1. Mn1 Ni3 Se2 Te2 (Cmm2, no. 35): optB86b-vdW (remark: doubtful: it includes the strain energy of another functional's geometry) formation energy referenced to the P-43m phases of MnNi3Se4 and MnNi3Te4 -4.241 meV per atom